monoclinic Ba2O9V3 (space group P21)
functional: r²SCAN+U
maximum local magnetic moment: 0.72 μ_B
Js: 0.00 T
lowest energy among non-FM spin configurations, referenced to FM: -2 meV per magnetic atom

monoclinic O32Sr3V12Zn (space group Cm)
functional: r²SCAN+U
remark: the magnetic order is undecided
maximum local magnetic moment: 0.77 μ_B
Js: 0.07 T
lowest energy among non-FM spin configurations, referenced to FM: 0.0 meV per magnetic atom

rhombohedral Cl2CoO8 (space group R-3)
functional: r²SCAN+rVV10
remark: the magnetic order is undecided
maximum local magnetic moment: 2.59 μ_B
Js: 0.25 T
lowest energy among non-FM spin configurations, referenced to FM: 0.0 meV per magnetic atom

monoclinic ordered VSe1.5S0.5 (space group Pm)
functional: r²SCAN+rVV10
maximum local magnetic moment: 1.18 μ_B
Js: 0.22 T
absolute DOS spin polarization at EF: 61 %
lowest energy among non-FM spin configurations, referenced to FM: 5 meV per magnetic atom

monoclinic La24MnO48Ti7 (space group Cm)
functional: DFT-HSE06
remark: the magnetic order is undecided
maximum local magnetic moment: 3.96 μ_B
Js: 0.01 T

trigonal Na6O36Ru5Sr18Tl (space group P-3)
functional: DFT-r2SCAN
remark: the magnetic order is undecided
maximum local magnetic moment: 1.57 μ_B
Js: 0.06 T
lowest energy among non-FM spin configurations, referenced to FM: -6 meV per magnetic atom

Pt2NiSn (space group I4/mmm)
functional: DFT-r2SCAN
remark: the magnetic order is undecided
maximum local magnetic moment: 0.38 μ_B
Js: 0.00 T
absolute DOS spin polarization at EF: 0.00 %
lowest energy among non-FM spin configurations, referenced to FM: -4 meV per magnetic atom

monoclinic FeGaLi2O4 (space group P2/m)
functional: DFT-r2SCAN
maximum local magnetic moment: 3.93 μ_B
Js: 0.00 T
lowest energy among non-FM spin configurations, referenced to FM: -11 meV per magnetic atom

Zr15MoO32 (space group P1)
functional: DFT-r2SCAN
remark: the magnetic order is undecided
maximum local magnetic moment: 1.11 μ_B
Js: 0.04 T
lowest energy among non-FM spin configurations, referenced to FM: 0.0 meV per magnetic atom

triclinic C16NbO48Ti7 (space group P-1)
functional: r²SCANh
remark: the magnetic order is undecided
maximum local magnetic moment: 0.39 μ_B
Js: 0.01 T

monoclinic Co3Si5Tm2 (space group C2/c)
functional: DFT-r2SCAN
remark: 4f moments left out; the magnetic order is undecided
maximum local magnetic moment: 0.55 μ_B
Js: 0.05 T
absolute DOS spin polarization at EF: 2 %

cubic MnMo16W15 (space group F-43m)
functional: DFT-r2SCAN
remark: the magnetic order is undecided
maximum local magnetic moment: 3.32 μ_B
Js: 0.07 T
absolute DOS spin polarization at EF: 17 %

tetragonal Hf2Si2Ti (space group P4/mbm)
functional: DFT-r2SCAN
maximum local magnetic moment: 0.66 μ_B
Js: 0.00 T
absolute DOS spin polarization at EF: 0.00 %
lowest energy among non-FM spin configurations, referenced to FM: -29 meV per magnetic atom

12R-F6FeLiRb2
functional: r²SCAN+U
remark: the magnetic order is undecided
maximum local magnetic moment: 4.11 μ_B
Js: 0.00 T
lowest energy among non-FM spin configurations, referenced to FM: 0.0 meV per magnetic atom

tetragonal CuFeSn (space group P4/nmm)
functional: DFT-r2SCAN
maximum local magnetic moment: 2.85 μ_B
Js: 0.00 T
absolute DOS spin polarization at EF: 0.00 %
lowest energy among non-FM spin configurations, referenced to FM: -4 meV per magnetic atom

orthorhombic AsNb7O32Si8 (space group Fmm2)
functional: DFT-r2SCAN
remark: the magnetic order is undecided
maximum local magnetic moment: 0.54 μ_B
Js: 0.05 T
lowest energy among non-FM spin configurations, referenced to FM: -3 meV per magnetic atom

monoclinic CaO5SiV (space group P21/c)
functional: r²SCAN+U
maximum local magnetic moment: 0.74 μ_B
Js: 0.00 T
lowest energy among non-FM spin configurations, referenced to FM: -1 meV per magnetic atom

monoclinic BiGd7Nb8O32 (space group C2)
functional: DFT-r2SCAN
remark: the magnetic order is undecided
maximum local magnetic moment: 6.88 μ_B
Js: 0.13 T
lowest energy among non-FM spin configurations, referenced to FM: -1 meV per magnetic atom

Ba24Zr5RuO36 (space group P-3)
functional: DFT-r2SCAN
remark: the magnetic order is undecided
maximum local magnetic moment: 1.19 μ_B
Js: 0.02 T
lowest energy among non-FM spin configurations, referenced to FM: 0.0 meV per magnetic atom

Mn3GaAl2 (space group Cmmm)
functional: DFT-r2SCAN
maximum local magnetic moment: 3.30 μ_B
Js: 0.00 T
absolute DOS spin polarization at EF: 0.00 %
lowest energy among non-FM spin configurations, referenced to FM: -50 meV per magnetic atom

Ga3Re(NO2)4(NO3)16 (space group P1)
functional: r²SCAN+rVV10
remark: the magnetic order is undecided
maximum local magnetic moment: 0.49 μ_B
Js: 0.02 T

Mn16O31N (space group Fmm2)
functional: r²SCAN+U
maximum local magnetic moment: 2.56 μ_B
Js: 0.13 T
lowest energy among non-FM spin configurations, referenced to FM: -28 meV per magnetic atom

orthorhombic MnPt6Zn5 (space group Cmmm)
functional: DFT-r2SCAN
maximum local magnetic moment: 4.05 μ_B
Js: 0.00 T
absolute DOS spin polarization at EF: 0.00 %
lowest energy among non-FM spin configurations, referenced to FM: -10 meV per magnetic atom

tetragonal Co14Pt (space group P42/mnm)
functional: DFT-r2SCAN
maximum local magnetic moment: 2.06 μ_B
Js: 1.82 T
absolute DOS spin polarization at EF: 76 %
lowest energy among non-FM spin configurations, referenced to FM: 115 meV per magnetic atom